Simulation summary

| formula | space group | theory | ΔH_f [eV/atom] |
|---|---|---|---|
| Hg₃Sr | P6₃/mmc | r2SCAN+rVV10 | -0.5 |
| WCdBa₂O₆ | R-3 | HSE06 | -2.4 |
| Li₂GeAs | R-3m | r2SCAN | -0.5 |
| arsenopyrite-type FeSbS | - | PBE | -0.4 |
| Ba₉Rb₂O₉ | I4/mmm | r2SCAN | -2.4 |
| AlN₉ | R32 | r2SCAN | 0.3 |
| NbBiBa₂O₆ | Fm-3m | r2SCAN | -2.7 |
| Mn5Fe2ZnC2 | Immm | r2SCAN | 0.0 |
| In(OH)2F·H2O | Pc | r2SCAN+rVV10 | -1.5 |
| Sn₃Cu₇S₁₀ | C2 | PBE | -0.3 |
| Mn2BiSb | P63/mmc | r2SCAN | -0.1 |
| Li3BaMg | I4mm | r2SCAN | 0.0 |